First-principles data

compound; space group; case; method; remark; principal ²⁷Al hyperfine value (smallest in size) [MHz]; principal ²⁷Al hyperfine value (middle in size) [MHz]; principal ²⁷Al hyperfine value (largest in size) [MHz]
theta-Al₂O₃; C2/m; nearest-neighbor Ga_{Al}–V_{Al} pair, charge -2, spin 1/2, on the Al site with 4 O at a mean 1.77 Å and the Al site with 4 O at a mean 1.77 Å, about C1 symmetry, nucleus: Al with 6 O at 1.81 to 2.09 Å, part of the defect, 6.33 Å from the atom with the most spin; DFT-HSE06; the isotropic part lacks core polarization; -0.09; 0.11; -0.11
AlN; -; nearest-neighbor B_{Al}–Zr_{Al} pair, charge 0, spin 1/2, about C1 symmetry, nucleus: Al with 4 N at 1.87 to 1.91 Å, 3.03 Å from the atom with the most spin; DFT-HSE06; the isotropic part lacks core polarization; 37.3; 38.1; 38.9